Simulation summary

La8As3Se5 (R-3m), neutral missing lanthanum atom (v_La) (next to 2 As and 4 Se), 32-atom host supercell by OFR2 -> density of electronic states g(E) within roughly 0.4 eV on either side of the Fermi level 0.433 states/eV per atom
Ag26Ge (Fm-3m) by DFT-PBEsol -> density of electronic states g(E) within roughly 0.4 eV on either side of the Fermi level 0.278 states/eV per atom
Al3IrHf2 (R-3m), neutral hafnium on the iridium site (Hf_Ir), 24-atom host supercell by DFT-PBEsol -> density of electronic states g(E) within roughly 0.4 eV on either side of the Fermi level 0.742 states/eV per atom
AlB2-type TiB2, titanium-site lead (Pb_Ti), 25% Pb doping by WC -> density of electronic states g(E) within roughly 0.4 eV on either side of the Fermi level 0.295 states/eV per atom